Computed values

Nb8FeCoSi2 (space group P422)
functional: MACE-MPA-0 (machine-learned potential)
Voigt–Reuss–Hill shear modulus: 86.85 GPa
E_VRH: 227.7 GPa
highest zone-center phonon frequency of the computed cell: 363.1 cm^-1
mixing energy relative to Nb₄FeSi and Nb₄CoSi in the P4/mcc structure: 1.616 meV atom⁻¹
Poisson's ratio νH in the Hill approximation: 0.310
longitudinal acoustic velocity (polycrystalline average): 6.364 km s⁻¹

Cd2Zn2S3Se (space group Pm)
functional: PET-OMat-S (machine-learned potential)
Voigt–Reuss–Hill shear modulus: 22.97 GPa
E_VRH: 60.66 GPa
Poisson's ratio νH in the Hill approximation: 0.320

cubic ordered Mg₀.₅Cd₀.₅In₂O₄ (space group F4̄3m, no. 216)
functional: SevenNet-0+D3(BJ) (machine-learned potential)
Voigt–Reuss–Hill shear modulus: 41.89 GPa
E_VRH: 113.6 GPa
highest zone-center phonon frequency of the computed cell: 602.2 cm^-1
mixing energy relative to CdIn₂O₄ and MgIn₂O₄ in the Fd3̄m structure: 11.18 meV atom⁻¹
Poisson's ratio νH in the Hill approximation: 0.356
longitudinal acoustic velocity (polycrystalline average): 5.455 km s⁻¹

tetragonal LaSi₂TaO₈ (space group I4̄m2, no. 119)
functional: SevenNet-0+D3(BJ) (machine-learned potential)
Voigt–Reuss–Hill shear modulus: 64.04 GPa
E_VRH: 172.8 GPa
C11: 349.4 GPa
C12: 67.48 GPa
C13: 128.1 GPa
C33: 390.0 GPa

monoclinic NiPtPdAu (space group Cm, no. 8)
functional: MACE-MPA-0 (machine-learned potential)
Voigt–Reuss–Hill shear modulus: 45.94 GPa
E_VRH: 126.2 GPa
highest zone-center phonon frequency of the computed cell: 203.2 cm^-1
mixing energy relative to Pt₂PdAu and Ni₂PdAu in the Pmm2 structure: -22.49 meV atom⁻¹

SrPbO3 (space group Imma)
functional: DFT (PBEsol)
Voigt–Reuss–Hill shear modulus: 45.01 GPa
E_VRH: 119.7 GPa
highest zone-center phonon frequency of the computed cell: 597.3 cm^-1
Poisson's ratio νH in the Hill approximation: 0.330
longitudinal acoustic velocity (polycrystalline average): 4.807 km s⁻¹
vt (polycrystal): 2.422 km s⁻¹

monoclinic ordered CdSe₀.₁S₀.₁Te₀.₈ (space group Pm, no. 6)
functional: PET-MAD-S 1.6 (machine-learned potential)
Voigt–Reuss–Hill shear modulus: 12.76 GPa
E_VRH: 34.61 GPa
highest zone-center phonon frequency of the computed cell: 253.0 cm^-1
mixing energy relative to Cd₅STe₄ and Cd₅SeTe₄ in the R3m structure: -0.528 meV atom⁻¹
Poisson's ratio νH in the Hill approximation: 0.356
longitudinal acoustic velocity (polycrystalline average): 3.193 km s⁻¹

orthorhombic TiCoNi₂Al₂ (space group Amm2, no. 38)
functional: SevenNet-l3i5 (machine-learned potential)
remark: doubtful: it relaxed to a cell whose proportions differ from the given one's by over 8%
Voigt–Reuss–Hill shear modulus: 40.28 GPa
E_VRH: 111.4 GPa
Poisson's ratio νH in the Hill approximation: 0.382
longitudinal acoustic velocity (polycrystalline average): 5.812 km s⁻¹
vt (polycrystal): 2.536 km s⁻¹
Debye temperature from elastic constants: 369.5 K